Relaxed structures from a DFT study of Cu on Ga's site at the threading edge (a-type) dislocation in GaN (P63mc)

They can include metastable forms and reference structures, such as a clean host or a free molecule. Learned potentials proposed many of the starting structures, and made any amorphous part.

The defect in the dipole's cell (CuGa339N340, charge +1, net moment 1 μB), relaxed in r2SCAN:
680
Lattice="27.1054 0 -0.0001 1.511 27.6512 -0.0001 0 0 10.3674" pbc="T T T"
Ga 26.245 1.749 0
Ga 2.554 1.93 0
Ga 9.426 1.944 -0.001
Ga 4.124 4.724 0.004
Ga 7.864 4.745 0.004
Ga 17.972 9.804 0
Ga 21.074 9.766 0.001
Ga 24.168 9.843 0.002
Ga 27.196 10.043 0.002
Ga 11.896 10.136 0
Ga 19.518 12.535 0.001
Ga 22.581 12.553 0.003
Ga 25.589 12.76 0.002
Ga 1.443 13.061 0.001
Ga 4.45 13.277 0
Ga 7.517 13.299 0
Ga 21.037 15.241 -0.001
Ga 24.016 15.455 0.002
Ga 26.977 15.77 0.003
Ga 12.086 15.871 -0.001
Ga 2.892 15.98 0.003
Ga 9.051 16.023 0.001
Ga 5.969 16.064 0.001
Ga 19.65 18.096 0.008
Ga 16.744 18.423 -0.001
Ga 25.317 18.479 0.01
Ga 13.712 18.611 -0.001
Ga 1.262 18.688 0.006
Ga 4.373 18.8 0.003
Ga 7.508 18.821 0.001
Ga 10.631 18.752 0
Ga 18.879 21.114 0.01
Ga 23.163 21.131 0.005
Ga 26.481 21.337 0
Ga 2.644 21.49 0.001
Ga 5.889 21.559 0
Ga 21.019 23.713 0.002
Ga 17.534 23.897 0.005
Ga 24.532 23.912 0.005
Ga 27.94 24.1 0.001
Ga 4.193 24.241 0
Ga 22.715 26.5 0
Ga 15.941 26.663 0
Ga 26.134 26.663 0.002
Ga 2.439 26.839 0.001
Ga 12.555 26.837 -0.001
Ga 5.833 26.988 -0.001
N 17.975 9.811 1.944
N 21.079 9.77 1.945
N 24.175 9.849 1.945
N 14.905 9.958 1.946
N 27.213 10.053 1.945
N 11.876 10.15 1.945
N 3.035 10.38 1.927
N 8.942 10.425 1.926
N 5.987 10.656 1.904
N 19.526 12.546 1.936
N 22.579 12.562 1.937
N 16.506 12.709 1.94
N 25.581 12.775 1.942
N 13.511 12.923 1.943
N 1.434 13.072 1.939
N 10.534 13.143 1.938
N 4.436 13.3 1.931
N 7.526 13.322 1.931
N 21.046 15.248 1.919
N 18.058 15.43 1.932
N 24.014 15.471 1.935
N 15.093 15.693 1.941
N 26.965 15.789 1.945
N 12.093 15.887 1.941
N 2.88 15.997 1.941
N 9.06 16.038 1.94
N 5.968 16.075 1.94
N 19.637 18.076 1.905
N 22.449 18.108 1.911
N 16.722 18.45 1.937
N 25.334 18.5 1.948
N 13.702 18.626 1.942
N 1.267 18.699 1.946
N 4.375 18.805 1.946
N 7.51 18.824 1.946
N 10.631 18.761 1.944
N 18.68 21.198 1.899
N 15.531 21.3 1.947
N 19.521 1.534 1.963
N 16.19 1.592 1.964
N 22.857 1.574 1.964
N 12.815 1.749 1.964
N 26.247 1.72 1.964
N 2.558 1.905 1.968
N 9.42 1.925 1.967
N 5.993 2.084 1.975
N 17.88 4.279 1.958
N 21.165 4.263 1.959
N 24.474 4.332 1.96
N 14.582 4.374 1.96
N 0.731 4.49 1.964
N 11.238 4.537 1.964
N 4.168 4.705 1.975
N 7.816 4.727 1.976
N 19.523 7.006 1.952
N 22.736 7.025 1.953
N 16.319 7.074 1.953
N 25.96 7.139 1.955
N 13.116 7.216 1.955
N 2.098 7.358 1.955
N 9.886 7.416 1.955
N 5.21 7.796 1.951
N 6.781 7.809 1.952
N 23.262 21.126 1.961
N 26.516 21.335 1.953
N 12.333 21.447 1.95
N 2.653 21.48 1.954
N 5.891 21.55 1.953
N 9.118 21.537 1.952
N 21.03 23.658 1.982
N 17.518 23.899 1.968
N 24.528 23.873 1.972
N 14.144 24.061 1.959
N 27.94 24.072 1.963
N 4.191 24.218 1.961
N 10.812 24.208 1.959
N 7.505 24.265 1.96
N 19.35 26.471 1.969
N 22.712 26.465 1.97
N 15.939 26.643 1.964
N 26.131 26.625 1.966
N 2.436 26.807 1.964
N 12.555 26.814 1.963
N 5.828 26.963 1.966
N 9.179 26.965 1.966
Ga 17.848 0.681 2.591
Ga 21.191 0.676 2.591
Ga 14.47 0.831 2.592
Ga 24.58 0.817 2.592
Ga 0.884 0.994 2.594
Ga 11.085 1.002 2.592
Ga 4.306 1.165 2.592
Ga 7.681 1.168 2.591
Ga 16.215 3.441 2.591
Ga 19.519 3.383 2.591
Ga 22.83 3.421 2.591
Ga 12.88 3.589 2.592
Ga 26.183 3.558 2.593
Ga 2.481 3.743 2.598
Ga 9.5 3.765 2.597
Ga 5.995 3.96 2.6
Ga 17.906 6.122 2.591
Ga 21.134 6.104 2.591
Ga 14.683 6.218 2.59
Ga 24.375 6.172 2.592
Ga 0.529 6.325 2.591
Ga 11.449 6.378 2.59
Ga 3.815 6.523 2.595
Ga 8.179 6.548 2.595
Ga 19.518 8.843 2.593
Ga 16.399 8.915 2.593
Ga 22.651 8.861 2.594
Ga 25.761 8.974 2.597
Ga 13.323 9.061 2.594
Ga 1.701 9.185 2.599
Ga 10.293 9.251 2.597
Ga 4.61 9.561 2.591
Ga 7.38 9.58 2.59
Ga 17.975 11.641 2.593
Ga 21.057 11.595 2.594
Ga 24.137 11.677 2.596
Ga 14.946 11.803 2.592
Ga 27.153 11.896 2.594
Ga 11.949 12.005 2.591
Ga 3.006 12.205 2.593
Ga 8.976 12.251 2.592
Ga 5.989 12.418 2.593
Ga 19.507 14.356 2.59
Ga 22.582 14.369 2.596
Ga 16.503 14.544 2.589
Ga 25.582 14.604 2.593
Ga 13.531 14.774 2.589
Ga 1.434 14.904 2.594
Ga 10.535 14.978 2.59
Ga 4.445 15.108 2.594
Ga 7.509 15.13 2.593
Ga 21.024 17.022 2.588
Ga 18.085 17.256 2.578
Ga 24.008 17.274 2.595
Ga 15.152 17.543 2.587
Ga 26.924 17.624 2.597
Ga 12.128 17.726 2.588
Ga 2.852 17.82 2.594
Ga 5.95 17.898 2.592
Ga 9.058 17.863 2.591
Ga 22.111 19.801 2.635
Ga 17.051 20.283 2.566
Ga 25.019 20.31 2.588
Ga 13.886 20.457 2.582
Ga 28.191 20.521 2.589
Ga 4.295 20.632 2.589
Ga 10.703 20.592 2.586
Ga 7.504 20.654 2.588
Ga 19.173 22.923 2.589
Ga 22.858 22.947 2.603
Ga 15.776 23.125 2.581
Ga 26.299 23.158 2.593
Ga 2.553 23.31 2.59
Ga 12.441 23.279 2.585
Ga 5.862 23.383 2.589
Ga 9.147 23.371 2.588
Ga 21.026 25.561 2.59
Ga 17.598 25.728 2.59
Ga 24.46 25.722 2.59
Ga 14.208 25.896 2.589
Ga 27.878 25.907 2.592
Ga 10.839 26.049 2.589
Ga 4.164 26.058 2.591
Ga 7.505 26.108 2.59
Cu 19.709 19.836 2.709
N 17.909 6.128 4.544
N 21.129 6.112 4.544
N 14.704 6.218 4.543
N 24.353 6.179 4.544
N 0.457 6.32 4.542
N 11.525 6.366 4.541
N 3.584 6.493 4.527
N 8.416 6.516 4.528
N 19.515 8.84 4.537
N 16.4 8.906 4.537
N 22.647 8.858 4.538
N 13.338 9.044 4.536
N 25.748 8.964 4.537
N 1.67 9.165 4.535
N 10.328 9.226 4.535
N 4.546 9.546 4.505
N 7.448 9.565 4.505
N 17.967 11.628 4.532
N 21.058 11.588 4.532
N 24.146 11.665 4.534
N 14.938 11.785 4.533
N 27.163 11.878 4.535
N 11.942 11.982 4.535
N 3.007 12.195 4.525
N 8.978 12.24 4.524
N 5.99 12.382 4.513
N 19.502 14.342 4.522
N 22.595 14.357 4.526
N 16.497 14.528 4.528
N 25.595 14.591 4.531
N 13.522 14.752 4.534
N 1.444 14.891 4.533
N 10.526 14.963 4.532
N 4.452 15.09 4.529
N 7.502 15.111 4.528
N 21.056 16.998 4.503
N 18.099 17.246 4.511
N 24 17.278 4.52
N 15.163 17.524 4.533
N 26.917 17.613 4.539
N 12.129 17.714 4.536
N 2.851 17.811 4.537
N 5.948 17.891 4.536
N 9.053 17.854 4.536
N 17.158 20.26 4.536
N 24.923 20.306 4.543
N 13.919 20.455 4.543
N 28.165 20.523 4.547
N 4.287 20.637 4.545
N 10.71 20.593 4.543
N 7.502 20.658 4.544
N 9.146 23.387 4.55
N 17.845 0.703 4.558
N 21.195 0.701 4.558
N 24.583 0.85 4.556
N 14.469 0.854 4.555
N 0.886 1.027 4.558
N 11.083 1.029 4.557
N 4.312 1.202 4.562
N 7.675 1.203 4.562
N 19.518 3.399 4.552
N 22.829 3.442 4.552
N 16.214 3.457 4.552
N 12.885 3.605 4.553
N 26.179 3.582 4.553
N 2.473 3.765 4.562
N 9.508 3.783 4.562
N 5.995 4.026 4.576
N 20.297 19.85 4.602
N 21.854 19.86 4.553
N 19.217 22.95 4.565
N 22.851 22.957 4.573
N 15.79 23.133 4.552
N 26.287 23.171 4.56
N 2.548 23.33 4.553
N 12.444 23.294 4.55
N 5.859 23.401 4.551
N 21.031 25.585 4.567
N 17.605 25.747 4.559
N 24.462 25.755 4.557
N 14.209 25.92 4.554
N 27.878 25.937 4.556
N 4.167 26.089 4.556
N 7.504 26.132 4.555
N 10.834 26.076 4.555
Ga 4.867 7.741 5.109
Ga 7.13 7.76 5.11
Ga 16.186 1.616 5.182
Ga 19.519 1.557 5.182
Ga 22.858 1.604 5.183
Ga 12.818 1.77 5.182
Ga 26.246 1.75 5.183
Ga 2.555 1.93 5.184
Ga 9.426 1.944 5.183
Ga 5.995 2.114 5.181
Ga 17.879 4.294 5.18
Ga 21.161 4.28 5.181
Ga 14.59 4.387 5.179
Ga 24.466 4.35 5.18
Ga 0.711 4.503 5.179
Ga 11.261 4.544 5.178
Ga 4.124 4.724 5.188
Ga 7.864 4.745 5.188
Ga 19.521 7.011 5.181
Ga 22.721 7.031 5.181
Ga 16.331 7.076 5.18
Ga 25.914 7.141 5.18
Ga 13.164 7.213 5.178
Ga 1.948 7.349 5.182
Ga 10.042 7.404 5.181
Ga 17.972 9.804 5.184
Ga 21.074 9.765 5.185
Ga 24.168 9.842 5.187
Ga 14.91 9.947 5.182
Ga 27.197 10.042 5.186
Ga 11.896 10.136 5.183
Ga 3.01 10.382 5.182
Ga 8.974 10.427 5.181
Ga 5.991 10.595 5.171
Ga 19.519 12.535 5.186
Ga 22.582 12.551 5.189
Ga 16.497 12.695 5.182
Ga 25.591 12.758 5.186
Ga 13.504 12.903 5.181
Ga 1.444 13.06 5.184
Ga 10.53 13.132 5.182
Ga 4.451 13.277 5.184
Ga 7.518 13.299 5.183
Ga 21.041 15.236 5.191
Ga 18.056 15.422 5.181
Ga 24.024 15.45 5.19
Ga 15.086 15.671 5.18
Ga 26.98 15.768 5.187
Ga 12.087 15.871 5.183
Ga 2.894 15.98 5.187
Ga 9.051 16.023 5.184
Ga 5.97 16.064 5.185
Ga 19.662 18.078 5.187
Ga 22.432 18.075 5.21
Ga 16.75 18.425 5.179
Ga 25.328 18.479 5.196
Ga 13.714 18.611 5.182
Ga 1.267 18.688 5.19
Ga 4.375 18.801 5.186
Ga 7.509 18.82 5.184
Ga 10.632 18.752 5.184
Ga 18.867 21.126 5.172
Ga 23.236 21.153 5.202
Ga 15.591 21.291 5.175
Ga 26.494 21.337 5.185
Ga 12.35 21.449 5.179
Ga 2.648 21.49 5.184
Ga 9.122 21.543 5.181
Ga 5.89 21.559 5.183
Ga 21.024 23.711 5.196
Ga 17.529 23.903 5.185
Ga 24.538 23.922 5.193
Ga 14.149 24.078 5.181
Ga 27.943 24.102 5.186
Ga 4.194 24.241 5.183
Ga 10.812 24.226 5.181
Ga 7.507 24.282 5.182
Ga 19.343 26.5 5.183
Ga 22.715 26.501 5.184
Ga 15.94 26.665 5.184
Ga 26.135 26.665 5.185
Ga 2.44 26.839 5.184
Ga 12.555 26.837 5.183
Ga 5.834 26.989 5.183
Ga 9.177 26.988 5.182
N 19.52 1.534 7.147
N 16.19 1.591 7.148
N 22.857 1.575 7.148
N 12.816 1.748 7.148
N 26.249 1.723 7.148
N 17.879 4.279 7.142
N 21.165 4.263 7.142
N 24.474 4.333 7.144
N 14.583 4.373 7.144
N 0.732 4.491 7.148
N 11.239 4.537 7.148
N 19.523 7.007 7.136
N 22.736 7.027 7.137
N 16.319 7.074 7.137
N 25.96 7.14 7.139
N 13.116 7.215 7.139
N 2.098 7.358 7.139
N 9.886 7.415 7.139
N 5.21 7.796 7.135
N 6.782 7.808 7.136
N 17.976 9.813 7.128
N 21.079 9.773 7.128
N 24.174 9.852 7.129
N 14.904 9.957 7.129
N 11.876 10.149 7.129
N 27.214 10.052 7.129
N 3.036 10.379 7.111
N 8.942 10.424 7.11
N 5.988 10.655 7.088
N 19.527 12.553 7.12
N 22.576 12.572 7.122
N 16.505 12.706 7.123
N 25.583 12.773 7.125
N 13.51 12.921 7.126
N 1.435 13.07 7.123
N 10.534 13.142 7.121
N 4.437 13.299 7.115
N 7.527 13.321 7.114
N 21.04 15.279 7.108
N 18.052 15.427 7.114
N 24.022 15.468 7.12
N 15.089 15.69 7.124
N 26.97 15.786 7.128
N 12.092 15.886 7.125
N 2.883 15.995 7.125
N 9.06 16.038 7.123
N 5.969 16.075 7.124
N 19.58 18.094 7.096
N 22.484 18.117 7.109
N 16.704 18.445 7.118
N 25.355 18.501 7.133
N 13.693 18.626 7.125
N 1.278 18.699 7.13
N 4.379 18.805 7.13
N 7.511 18.824 7.129
N 10.628 18.761 7.127
N 18.604 21.155 7.106
N 23.45 21.175 7.126
N 15.503 21.303 7.127
N 26.564 21.34 7.137
N 12.323 21.449 7.133
N 2.669 21.483 7.137
N 9.116 21.538 7.135
N 5.895 21.551 7.136
N 17.517 23.888 7.149
N 14.141 24.063 7.142
N 27.948 24.078 7.147
N 4.194 24.221 7.144
N 10.811 24.21 7.142
N 7.506 24.267 7.143
N 15.941 26.639 7.148
N 26.136 26.634 7.15
N 2.439 26.81 7.148
N 12.555 26.814 7.146
N 5.829 26.964 7.15
N 9.179 26.966 7.149
N 2.559 1.906 7.151
N 9.42 1.925 7.151
N 5.994 2.085 7.159
N 4.168 4.705 7.159
N 7.816 4.727 7.159
N 21.034 23.645 7.168
N 24.548 23.899 7.157
N 19.35 26.465 7.153
N 22.713 26.464 7.154
Ga 19.901 19.915 7.673
Ga 22.147 19.935 7.689
Ga 17.848 0.678 7.774
Ga 21.19 0.676 7.775
Ga 14.471 0.828 7.775
Ga 24.582 0.822 7.776
Ga 0.886 0.996 7.777
Ga 11.085 1.002 7.776
Ga 4.307 1.166 7.775
Ga 7.681 1.168 7.775
Ga 16.215 3.44 7.774
Ga 19.518 3.382 7.775
Ga 22.83 3.422 7.775
Ga 12.88 3.588 7.775
Ga 26.184 3.561 7.776
Ga 2.481 3.744 7.781
Ga 9.5 3.765 7.781
Ga 5.995 3.96 7.784
Ga 17.906 6.122 7.775
Ga 21.134 6.105 7.775
Ga 14.683 6.217 7.774
Ga 24.375 6.173 7.775
Ga 0.529 6.326 7.775
Ga 11.449 6.377 7.774
Ga 3.815 6.523 7.779
Ga 8.179 6.548 7.779
Ga 19.518 8.844 7.777
Ga 16.399 8.916 7.777
Ga 22.651 8.863 7.778
Ga 25.76 8.975 7.78
Ga 13.323 9.06 7.778
Ga 1.701 9.185 7.783
Ga 10.293 9.251 7.781
Ga 4.61 9.561 7.775
Ga 7.381 9.58 7.774
Ga 17.977 11.644 7.776
Ga 21.057 11.599 7.777
Ga 24.134 11.682 7.779
Ga 14.945 11.801 7.776
Ga 27.154 11.894 7.778
Ga 11.948 12.004 7.775
Ga 3.007 12.204 7.777
Ga 8.976 12.25 7.775
Ga 5.989 12.417 7.776
Ga 19.508 14.366 7.775
Ga 22.577 14.384 7.778
Ga 16.5 14.539 7.773
Ga 25.585 14.601 7.778
Ga 13.528 14.771 7.773
Ga 1.437 14.902 7.778
Ga 10.533 14.977 7.774
Ga 4.446 15.106 7.778
Ga 7.509 15.129 7.777
Ga 21.031 17.068 7.768
Ga 18.056 17.243 7.773
Ga 24.018 17.279 7.782
Ga 15.138 17.538 7.771
Ga 26.935 17.621 7.78
Ga 12.122 17.725 7.772
Ga 2.859 17.818 7.778
Ga 5.952 17.897 7.776
Ga 9.056 17.863 7.775
Ga 16.991 20.268 7.769
Ga 25.072 20.315 7.787
Ga 13.869 20.458 7.767
Ga 28.214 20.522 7.775
Ga 4.303 20.632 7.773
Ga 10.698 20.592 7.77
Ga 7.505 20.654 7.772
Ga 19.16 22.919 7.775
Ga 22.893 22.941 7.782
Ga 15.767 23.123 7.766
Ga 26.309 23.16 7.772
Ga 2.557 23.312 7.773
Ga 12.438 23.28 7.769
Ga 5.863 23.384 7.773
Ga 9.146 23.372 7.771
Ga 21.028 25.554 7.773
Ga 17.599 25.722 7.774
Ga 24.466 25.734 7.777
Ga 14.207 25.896 7.773
Ga 27.881 25.911 7.776
Ga 4.165 26.06 7.775
Ga 7.506 26.108 7.773
Ga 10.839 26.05 7.773
N 17.844 0.703 9.741
N 21.195 0.701 9.742
N 24.582 0.849 9.74
N 14.47 0.853 9.739
N 0.886 1.027 9.742
N 11.084 1.029 9.741
N 4.312 1.202 9.746
N 7.674 1.203 9.746
N 19.518 3.399 9.735
N 22.829 3.442 9.736
N 16.214 3.457 9.735
N 12.885 3.605 9.736
N 26.179 3.581 9.737
N 2.473 3.765 9.746
N 9.508 3.782 9.746
N 17.909 6.127 9.728
N 21.129 6.112 9.728
N 14.704 6.218 9.727
N 24.353 6.179 9.728
N 0.456 6.32 9.726
N 11.525 6.366 9.725
N 3.583 6.493 9.711
N 8.416 6.516 9.711
N 19.515 8.839 9.721
N 16.4 8.905 9.72
N 22.646 8.858 9.721
N 13.337 9.044 9.72
N 25.748 8.964 9.72
N 1.669 9.165 9.719
N 10.328 9.226 9.718
N 4.545 9.546 9.688
N 7.448 9.565 9.688
N 17.966 11.627 9.715
N 21.057 11.587 9.716
N 24.145 11.666 9.717
N 14.938 11.784 9.717
N 27.162 11.879 9.719
N 11.942 11.981 9.719
N 3.006 12.195 9.709
N 8.978 12.24 9.708
N 5.989 12.382 9.697
N 19.499 14.34 9.705
N 22.591 14.359 9.708
N 16.496 14.527 9.712
N 25.591 14.594 9.717
N 13.521 14.751 9.718
N 1.442 14.892 9.717
N 10.525 14.963 9.716
N 4.451 15.09 9.713
N 7.501 15.111 9.712
N 21.036 17.001 9.679
N 18.09 17.243 9.7
N 23.986 17.283 9.711
N 15.157 17.522 9.716
N 26.911 17.614 9.724
N 12.127 17.713 9.72
N 2.848 17.811 9.722
N 5.946 17.891 9.721
N 9.052 17.854 9.72
N 20.24 19.848 9.702
N 21.803 19.858 9.723
N 17.15 20.253 9.724
N 24.904 20.309 9.749
N 13.918 20.456 9.728
N 28.16 20.524 9.735
N 4.285 20.637 9.73
N 10.709 20.593 9.728
N 7.501 20.658 9.728
N 19.219 22.947 9.737
N 15.791 23.132 9.736
N 26.286 23.17 9.741
N 2.547 23.33 9.737
N 12.444 23.294 9.734
N 5.859 23.4 9.734
N 9.146 23.387 9.733
N 21.031 25.588 9.749
N 17.605 25.743 9.742
N 24.461 25.752 9.746
N 14.209 25.92 9.738
N 27.877 25.937 9.741
N 4.166 26.088 9.74
N 7.504 26.132 9.739
N 10.834 26.076 9.739
N 5.995 4.026 9.76
N 22.847 22.954 9.754
Ga 4.866 7.741 10.293
Ga 7.13 7.76 10.294
Ga 16.186 1.616 10.365
Ga 19.518 1.557 10.366
Ga 22.858 1.603 10.366
Ga 12.818 1.769 10.366
Ga 5.995 2.114 10.365
Ga 17.879 4.294 10.364
Ga 21.161 4.28 10.365
Ga 14.589 4.387 10.363
Ga 24.466 4.35 10.364
Ga 0.711 4.502 10.363
Ga 11.261 4.544 10.362
Ga 19.521 7.011 10.365
Ga 22.721 7.031 10.365
Ga 16.331 7.075 10.363
Ga 25.914 7.141 10.364
Ga 13.164 7.213 10.362
Ga 1.948 7.349 10.366
Ga 10.041 7.404 10.365
Ga 14.91 9.947 10.366
Ga 3.009 10.382 10.366
Ga 8.973 10.427 10.365
Ga 5.99 10.595 10.355
Ga 16.497 12.695 10.366
Ga 13.504 12.903 10.365
Ga 10.53 13.132 10.366
Ga 18.056 15.422 10.366
Ga 15.085 15.671 10.364
Ga 22.405 18.102 10.353
Ga 15.594 21.29 10.361
Ga 12.35 21.449 10.364
Ga 9.122 21.543 10.366
Ga 14.15 24.077 10.365
Ga 10.812 24.226 10.365
Ga 7.506 24.282 10.366
Ga 19.342 26.5 10.366
Ga 9.176 26.988 10.366
